Computed values

gaseous SiCp⁻, rearranged, anion of: (cyclopentadienyl)silicon | ωB97M-V//ωB97X-D3(BJ) (remark: a ground state's spin is unsure) | spin multiplicity of the lowest electronic state: 1
gaseous IrH(acac)(NH2), acac: acetylacetonate | ωB97M-V//ωB97X-D3(BJ) | spin multiplicity M of the ground electronic state: 1
gaseous Ta(NH2)⁻, anion of: amidotantalum | ωB97M-V//ωB97X-D3(BJ) | spin multiplicity of the lowest electronic state: 4
gaseous PbF | ωB97M-V//PBE0-D3(BJ) (remark: spin-orbit coupling is treated only roughly) | ground-state spin multiplicity, M = 2S + 1: 2
gaseous S(NMe2) | ωB97M-V//PBE0-D3(BJ) | ground-state spin multiplicity, M = 2S + 1: 2
gaseous Ge(O)Me⁻, anion of: methyloxogermanium | ωB97M-V//ωB97X-D3(BJ) | spin multiplicity of the lowest electronic state: 1
gaseous FeI2(CO)⁻, anion of: carbonyldiiodoiron | ωB97M-V//ωB97X-D3(BJ) | spin multiplicity of the lowest electronic state: 4
gaseous Ru(Me-amd)(CO)2⁻, anion of: dicarbonyl(N,N'-dimethylacetamidinato)ruthenium | ωB97M-V//ωB97X-D3(BJ) | spin multiplicity of the lowest electronic state: 1
gaseous Ir(dmae)3, dmae: 2-dimethylaminoethoxo | ωB97M-V//PBE0-D3(BJ) | ground-state spin multiplicity, M = 2S + 1: 1
gaseous MoBr2(CO)3⁺, cation of: dibromotricarbonylmolybdenum | ωB97M-V//ωB97X-D3(BJ) | spin multiplicity of the lowest electronic state: 2
gaseous InCl(NMe3), name: chloro(trimethylamine)indium | ωB97M-V//ωB97X-D3(BJ) | spin multiplicity of the lowest electronic state: 1
gaseous IrMe, name: methyliridium | ωB97M-V//ωB97X-D3(BJ) | spin multiplicity of the lowest electronic state: 3
gaseous WCl4⁻, anion of: tungsten tetrachloride | ωB97M-V//ωB97X-D3(BJ) | spin multiplicity of the lowest electronic state: 4
gaseous V(OH)3⁺, cation of: trihydroxovanadium | ωB97M-V//ωB97X-D3(BJ) | spin multiplicity of the lowest electronic state: 2
gaseous NiCl2(PH3)⁺, cation of: dichloro(phosphine)nickel | ωB97M-V//ωB97X-D3(BJ) | spin multiplicity of the lowest electronic state: 2
gaseous TiI⁻, anion of: titanium monoiodide | ωB97M-V//ωB97X-D3(BJ) | spin multiplicity of the lowest electronic state: 3
gaseous IrOF2, name: difluorooxoiridium | ωB97M-V//ωB97X-D3(BJ) | spin multiplicity of the lowest electronic state: 2
gaseous SeO, name: selenium monoxide | ωB97M-V//ωB97X-D3(BJ) | spin multiplicity of the lowest electronic state: 3
gaseous GeMeI, name: iodo(methyl)germanium | ωB97M-V//ωB97X-D3(BJ) | spin multiplicity of the lowest electronic state: 1
gaseous IrClBr2⁺, cation of: dibromochloroiridium | ωB97M-V//ωB97X-D3(BJ) (remark: a ground state's spin is unsure) | spin multiplicity of the lowest electronic state: 4
gaseous In(dmp), dmp: 3-dimethylaminopropyl | ωB97M-V//PBE0-D3(BJ) | ground-state spin multiplicity, M = 2S + 1: 1
gaseous RuH(CO)2⁺, cation of: dicarbonylhydridoruthenium | ωB97M-V//ωB97X-D3(BJ) | spin multiplicity of the lowest electronic state: 1
gaseous BH2(AsH3)⁻, rearranged, anion of: (arsine)dihydridoboron | ωB97M-V//ωB97X-D3(BJ) | spin multiplicity of the lowest electronic state: 1
gaseous Ru(OAc)2, name: bis(acetato)ruthenium | ωB97M-V//ωB97X-D3(BJ) | spin multiplicity of the lowest electronic state: 3
gaseous Al(NEtMe)2⁺, cation of: bis(ethylmethylamido)aluminium | ωB97M-V//ωB97X-D3(BJ) | spin multiplicity of the lowest electronic state: 1
gaseous Zr(OEt)2⁻, anion of: diethoxozirconium | ωB97M-V//ωB97X-D3(BJ) | spin multiplicity of the lowest electronic state: 2
gaseous V(NMe2)3, name: tris(dimethylamido)vanadium | ωB97M-V//ωB97X-D3(BJ) | spin multiplicity of the lowest electronic state: 3
gaseous Si(OCH3)3(CH2CH2CH2) | ωB97M-V//ωB97X-D3(BJ) | spin multiplicity M of the ground electronic state: 2
gaseous MoOCl2, name: dichlorooxomolybdenum | ωB97M-V//ωB97X-D3(BJ) | spin multiplicity of the lowest electronic state: 3
gaseous Te(SH)⁺, cation of: (sulfanyl)tellurium | ωB97M-V//ωB97X-D3(BJ) (remark: a ground state's spin is unsure) | spin multiplicity of the lowest electronic state: 3
gaseous AuMe3(thf), thf: tetrahydrofuran | ωB97M-V//PBE0-D3(BJ) | ground-state spin multiplicity, M = 2S + 1: 1
gaseous NbOBr2⁺, cation of: dibromooxoniobium | ωB97M-V//ωB97X-D3(BJ) | spin multiplicity of the lowest electronic state: 1